r²SCAN+rVV10 predicts that a short-circuited HfN(111)/AlN(0001)/HfN(111) capacitor with a wurtzite film and Hf-terminated electrodes (8 cation planes thick, rock-salt HfN strained to fit the film, abrupt single-domain model, at the interface that the polarization points toward) (remark: not checked against measurements) has a number of contacts per unit area between film Al and electrode Hf atoms of 36.0 per nm², a closest Al(film)···Hf(electrode) contact of 3.00 Å and a mean interfacial bond length between film Al and electrode Hf of 3.00 Å.